Calculated properties

| crystal | case | method | remark | WF shift vs. uncoated substrate (flat-band vacuum-level step) [eV] |
|---|---|---|---|---|
| bare (10$\bar{1}$0) surface of AlN | ordered monolayer of the phosphonic acid C11H26NO3P (R-PO(OH)2 → RPO3H* + H*, R = 11-aminoundecyl, H* on a surface anion), 2.59 molecules/nm², 2 per cell | BEEF-vdW on rev-vdW-DF2 geometries | this kind of calculation missed its lab check; such changes were mostly too negative; protons moved, so the layer isn't quite the equation's product | 1.00 |
| clean rutile SnO$_{2}$ (110) surface | ordered monolayer of the phosphonic acid C11H25O4P (R-PO(OH)2 → RPO3H* + H*, R = 11-hydroxyundecyl, H* on a surface anion), 4.66 molecules/nm², 2 per cell | BEEF-vdW on rev-vdW-DF2 geometries | this kind of calculation missed its lab check; sensitive to the slab's thickness; such changes were mostly too negative; not every molecule is bonded to the surface; a proton has passed between the heads, so the equation gives their average form | -0.94 |